crystal  space group  system  functional  remark  result
Ga6NP5  P3m1, no. 156  neutral Ga vacancy defect (VGa) (site 3 of 6), supercell of 48 atoms  r2SCAN  -  average outward displacement of the defect's nearest neighbors -0.117 Å; maximum displacement of a host atom from its unrelaxed position 0.159 Å
Sc3Ir2Ga4  C2/m, no. 12  -  HSE06  -  mean density of states in a window of roughly ±0.2 eV centred on EF 0.351 states/eV per atom
AuGa  P63/mmc, no. 194  (10-10) surface, film 10.0 angstroms in thickness  HSEsol  -  mean density of states in a window of roughly ±0.2 eV centred on EF 0.377 states/eV per atom
Rh2Ga2Ge  P-3m1, no. 164  neutral H interstitial (H_i), relative to the pure elements, supercell of 30 atoms  PBEsol  -  formation energy 0.2 eV
HfNbS2Te2  P2/m, no. 10  two-dimensional crystal, 1-layer-thick film  HSE06+D3(BJ)  -  work function Φ 4.7 eV
SrCu4Sn2  I4/mcm, no. 140  (101) surface, film 8.4 angstroms in thickness  PBEsol  -  surface energy γ 1.0 J m⁻²
Y3MnAl3Ge2  P-62m, no. 189  (10-10) surface, film 17.9 angstroms in thickness  HISS  not the ground state; doubtful: it includes the strain energy of another functional's geometry  surface energy γ 1.3 J m⁻²
Li2IrSi3  P63/mmc, no. 194  (10-10) surface, film 4.3 angstroms in thickness  vdW-DF2  -  work function Φ 4.2 eV
Pd3Te4  C2/m, no. 12  neutral Te vacancy defect (VTe) (4-fold site), supercell of 28 atoms  MS-PBEl  -  mean density of states in a window of roughly ±0.4 eV centred on EF 0.501 states/eV per atom
MoSeTe  P63mc, no. 186  two-dimensional crystal, layer count 2  LDA  doubtful  effective mass of electrons 0.62 mₑ
Co2Pt5Ni3  C2/m, no. 12  (100) surface, film 4.1 angstroms in thickness  PBEsol+SOC  -  surface energy γ 2.5 J m⁻²
Y2Sc2GaN5  R3m  neutral Sc vacancy (site 2 of 2), 30-atom cell  r2SCAN  doubtful: the moment doesn't fit the electron count, so bands are partly filled on this k-mesh  total magnetic moment per cell 2.333 μ_B; highest spin magnetic moment among all atomic sites 0.354 μ_B
Y5Si3  P63/mcm  Pd substituting for Y (8-fold site), 10% Pd  HSE06  -  mean density of states in a window of roughly ±0.4 eV centred on EF 0.400 states/eV per atom
KH2N  P21212, no. 18  (010) surface, film 10.5 angstroms in thickness  PBEsol  -  calculated minimum direct band gap 1.968 eV
Ta2WAl  P4/mmm, no. 123  (110) surface, film 9.4 angstroms in thickness  HSE06  -  mean density of states in a window of roughly ±0.2 eV centred on EF 0.568 states/eV per atom
PbCdBr2I2  C2/m, no. 12  -  PET-MAD-S 1.6+D3(BJ) (machine-learned potential)  without LO-TO splitting  top zone-centre optical mode 139 cm^-1
Sc3Ni2In4  P-6, no. 174  substitutional Cd impurity at the In site (CdIn) (11-fold site), substituted fraction x = 1/12  r2SCAN  -  mean density of states in a window of roughly ±0.4 eV centred on EF 0.396 states/eV per atom
NiCuAl2  Cm, no. 8  neutral Al vacancy defect (VAl) (next to 9 Al and 3 Ni), supercell of 36 atoms  LDA  -  mean density of states in a window of roughly ±0.4 eV centred on EF 0.551 states/eV per atom
CaIrSn  P-62m, no. 189  (10-10) surface, film 18.6 angstroms in thickness  r2SCAN  -  mean NN distance 2.774 Å; slab thickness d between the centres of the outermost atoms 17.44 Å; minimum interatomic distance 2.593 Å
β-InSe  P63/mmc  Al substituting for Se, 1 in 16  r²SCAN+rVV10  -  substitution energy 3.7 eV
Cs2FeH4  I4/mmm, no. 139  -  LDA  -  atomic volume 21 Å3/atom
Ra2ZrO4  I4/mmm  (001) surface, 13.8 Å film  HSE06  -  valence band maximum below the vacuum level 4.2 eV
Fe2Co  P-3m1, no. 164  -  PBEsol  -  elastic stiffness coefficient c33 393.5 GPa; elastic stiffness coefficient c44 95.85 GPa; highest spin magnetic moment among all atomic sites 2.553 μ_B; ν (Hill average) 0.288; isotropic aggregate VP 6.460 km s⁻¹; aggregate shear-wave velocity VS 3.522 km s⁻¹
Hf4AgAu3Cu16  P-43m, no. 215  -  PBEsol  -  mean density of states in a window of roughly ±0.4 eV centred on EF 0.428 states/eV per atom; excess enthalpy over a mechanical mixture of F-43m HfAuCu4 and F-43m HfAgCu4 -0.858 meV/atom
MnAu2Zn  Fm-3m  (110) surface, 4.4 Å film  r2SCAN  doubtful  spin polarisation in the vicinity of the Fermi level -22.16 %
ScMn2C2  Fddd, no. 70  -  r²SCAN+rVV10  -  atomic volume 11 Å3/atom
Bi2S3O12  C2/c, no. 15  substitutional Ti impurity at the Bi site (TiBi), substituted fraction x = 1/4  DD-r²SCANH  doubtful: differences from other cells or methods may come from unequal k-meshes, smearings or other settings  highest spin magnetic moment among all atomic sites 0.816 μ_B
Y2RhGa6  P-3, no. 147  neutral Y vacancy defect (VY), relative to the pure elements, supercell of 27 atoms  optB88-vdW  doubtful: it includes the strain energy of another functional's geometry  formation energy 2.5 eV
BaSr3Se3Te  Pmmm  -  r2SCAN  -  atomic volume 34 Å3/atom
Sr3Mg2Zn7  C2/m  -  r2SCAN  -  mean density of states in a window of roughly ±0.4 eV centred on EF 0.476 states/eV per atom
SrCa3Sc2Ag8Ge6  Fmm2, no. 42  -  HSE06  -  calculated energy band gap 0.0 eV
MgCdSTe  P3m1, no. 156  -  HSE06  -  calculated max. energy gap near EF 1.303 eV; calculated gap between the highest occupied and lowest unoccupied levels 1.303 eV